DFT results

## Pb3STe2 (P-3m1)
PET-OMat-S (machine-learned potential) results
volume per atom: 32 Å³/atom

## L12 PdCu3 (Pm-3m), -2% uniaxial strain parallel to [001]
EAM (force field) results
energy relative to the unstrained structure: 0.517 meV/atom
tension-positive uniaxial stress: -0.623 GPa